Calculated properties

Task: estimate the SevenNet-0 (machine-learned potential) result for Rb2CuCl4 [Cmce] (+2% biaxial strain in the (001) plane, other dimensions held).
Answer: E_strained − E_unstrained 2.562 meV/atom and ⟨σ_∥⟩ (tension positive) 0.652 GPa

Task: estimate the LAK result for zircon-type GdVO₄ ((110)-plane biaxial strain: -1%) (remark: doubtful).
Answer: orientationally averaged effective hole mass (harmonic average) 5.956 m_0

Q: What does r²SCAN give for cubic KLaNbRuO₆ [F4̄3m] (ε = +3% along [111], all other strain components zero) (remark: doubtful)?
A: The near-Fermi-level density of states (DOS, window half-width ≈ 0.2 eV) is 0.278 states/eV per atom, the spin polarisation near the Fermi level is -99.59 % and the maximum site-projected spin moment is 0.807 Bohr magnetons.

Task: estimate the MACE-MPA-0 (machine-learned potential) result for Al3PAsBi [Imm2].
Answer: G_Hill 26.41 GPa and Young's modulus (Voigt–Reuss–Hill average) 69.95 GPa

Q: What does GGA-PBEsol give for monoclinic ordered Al₀.₅In₁.₅NAs [Pm]?
A: The V/N is 18.9 Å3/atom.

Task: estimate the GGA-PBEsol result for orthorhombic Ni₅CuAl₆ [Cmmm] (shear strain of +2.4% between the [001] and [100] directions).
Answer: near-Fermi-level density of states (DOS, window half-width ≈ 0.4 eV) 0.344 states/eV per atom, E_strained − E_unstrained 2.662 meV/atom and shear stress 2.957 GPa

Q: What does r²SCAN give for trigonal ordered InP₀.₂₅As₀.₂₅Sb₀.₅ [P3m1] (-2.25% biaxial strain parallel to (0001), zero out-of-plane strain)?
A: The mean nearest-neighbour (NN) spacing is 2.649 Å, the minimum first-shell distance around In is 2.542 Å and the largest In–ligand distance in the first coordination shell is 2.811 Å.

Task: estimate the DFT-LDA result for tetragonal ordered Ba₀.₅Ca₀.₅WO₄ [I4̄] (P = 15 GPa).
Answer: conduction-band effective mass 1.96 m_0